At the r²SCAN level, VNiF6 (No. 148) (same cell size and shape as NiWF6) shows a magnetic moment per atom of 0.38 μB per atom. At the HSE level, AuAgF6 (P312) shows a m_e* of 1.34 m_e. At the r²SCAN level, IrPt5Si3 (No. 38) shows a calculated density of 15.85 g cm⁻³, a ⟨d_NN⟩ of 2.387 Å, an a-axis length of 3.674 Å, a unit cell dimension b of 11.41 Å, a length of lattice vector c of 6.259 Å and a mean Ir-site bond distance (CN = 12) of 2.727 Å. According to r²SCAN, WV4Hf (No. 216) has a V/N of 15.0 Å³ per atom. At the HSE level, GaSc2P (No. 63) shows a wavenumber of the lowest-lying optical phonon at the Brillouin zone centre (negative if imaginary) of 81.13 cm^-1. At the MACE-MPA-0+D3(BJ) (machine-learned potential) level, Al4TeSeS2Br4 (P1) shows a formation enthalpy of -1.11 eV atom⁻¹. At the r2SCAN+D3(BJ) level, Rb2Pd3Se4 (Fmmm) (remark: without LO-TO splitting) shows a top zone-centre optical mode of 253 cm^-1. At the HSE level, TaVO5 (P-1) shows a formation enthalpy of -2.57 eV atom⁻¹. According to GGA-PBEsol, Hf6C2O (No. 162) has an electronic DOS in a window of about ±0.4 eV centered on the Fermi energy of 0.716 states/eV per atom, a Voigt–Reuss–Hill shear modulus of 89.14 GPa, a Young's modulus E in the Hill approximation of 228.6 GPa, an elastic stiffness c11 of 307.5 GPa, an elastic stiffness c12 of 108.6 GPa and an elastic stiffness c13 of 111.9 GPa. At the PBEsol+D3 level, Au3Ga3SSe5 (Cm) (on the lattice of In3Ga3SSe5) shows a calculated E_g of 0.00 eV. According to PET-OMat-S (machine-learned potential), DyCa2S3 (No. 164) (remark: without LO-TO splitting) has a top zone-centre optical mode of 298 cm^-1. At the MACE-MPA-0 (machine-learned potential) level, Au8Cr (No. 139) shows an elastic stiffness c44 of 33.71 GPa, a VRH Poisson's ratio of 0.415, a polycrystalline P-wave velocity of 3.158 km/s, a speed of sound (shear waves, polycrystal) of 1.202 km/s and a Debye temperature from elastic constants of 155.2 K.